Simulation summary

* Nb_Mo defect in a free-standing 2H-MoS$_{2}$ monolayer: HSE06 stable defect charge q (E$_{F}$ = midgap) -1 e, highest stable charge state 0.00 e, lowest stable charge state -1 e
* freestanding monolayer h-BN with S substituted at the N site: HSE06 stable defect charge q (E$_{F}$ = midgap) 1 e, highest stable charge state 1 e, lowest stable charge state -1 e